Crystal & Symmetry & Case & Method & Remark & Largest spin moment on one atom [μB] & expt. \\
\hline
K$_{2}$AuCoO$_{4}$ (0 1 0) surface & Amm2, No. 38 & 4.4-Å-thick slab & GGA-PBEsol & - & 1.452 & - \\
MnGeO$_{3}$ (manganese metagermanate) & Cmcm, No. 63 & - & r2SCAN-L & not the ground state & 4.523 & MnGeO3 (orthopyroxene (enstatite type), Pbca): ordered moment 4.04 μB (for Mn, 4.2 K, second Mn sublattice, neutron diffraction) \\
L10 PtMn & - & - & HSE & - & 4.258 & ordered moment 4.3 μB (for Mn, neutron diffraction) \\
Y$_{4}$Al$_{4}$O$_{11}$ & Pm, No. 6 & Ca substitutional on Y (site 1 of 4), 1 out of 8 & GGA-PBEsol & - & 0.022 & - \\